Calculated properties

With PBE+U, we obtain for Rb4Cd3MnF12 (rubidium cadmium manganese fluoride) (space group No. 166) a lattice constant a of 6.336 Å and a lattice constant c of 32.21 Å. With DFT-LDA, we obtain for Cd2ZnS2Se (space group No. 8) a lattice constant a of 13.38 Å, a lattice constant b of 3.996 Å, a lattice constant c of 5.723 Å, a density of 5.192 g/cm³, a mean distance to the nearest neighbour of 2.389 Å and a β of the conventional cell of 115.0 °. Calculations on TaNiAl2 intermetallic (space group No. 139) with DFT (PBEsol) yield a lattice constant a of 3.851 Å, a lattice constant c of 7.803 Å, a density of 8.425 g/cm³, a mean distance to the nearest neighbour of 2.723 Å, a shortest distance from Ni to its first shell of neighbours of 2.723 Å and a longest distance from Ni to its first shell of neighbours of 2.741 Å. Calculations on Cr4MnFeB4 (chromium manganese iron boride) (space group No. 83) (+1.5% uniaxial strain parallel to [001]) with DFT (PBEsol) yield a lattice constant a of 5.426 Å, a lattice constant c of 2.922 Å, a density of 6.988 g/cm³, a mean distance to the nearest neighbour of 2.021 Å, a shortest distance from B to its first shell of neighbours of 1.800 Å and a longest distance from B to its first shell of neighbours of 1.800 Å. Calculations on a sheet of Bi2SeTe2 with DFT (PBEsol) yield a lattice constant a of 4.261 Å, a mean distance to the nearest neighbour of 3.037 Å and a height between the outermost atoms of 7.204 Å. Calculations on Mo4SeTe7 (space group No. 6) (-0.5% uniaxial strain parallel to [100]) with PBE+D3(BJ) yield a lattice constant a of 6.281 Å, a lattice constant b of 3.430 Å, a lattice constant c of 13.19 Å, a density of 7.965 g/cm³, a mean distance to the nearest neighbour of 2.677 Å and a shortest distance from Se to its first shell of neighbours of 2.516 Å. Calculations on Ce4AuPdCu2 intermetallic (space group No. 47) with DFT (PBE) yield a lattice constant a of 4.124 Å, a lattice constant b of 6.450 Å, a lattice constant c of 6.485 Å, a density of 9.539 g/cm³, a mean distance to the nearest neighbour of 2.981 Å and a shortest distance from Pd to its first shell of neighbours of 3.122 Å. Calculations on fluorite-type CoSi2 (space group Fm-3m) (-1.5% biaxial strain in the (111) plane) with DFT (PBEsol) yield a lattice constant a of 5.282 Å, a density of 5.192 g/cm³, a mean distance to the nearest neighbour of 2.281 Å, a shortest distance from Co to its first shell of neighbours of 2.281 Å, a longest distance from Co to its first shell of neighbours of 2.305 Å and a strain normal to the (111) plane of 1.231 %. Experimentally, unstrained CoSi2 (C1, Fm-3m) has a = 5.35 Å. Experimentally, unstrained CoSi2 (cubic, Fm-3m) has a density of 4.954 g/cm³.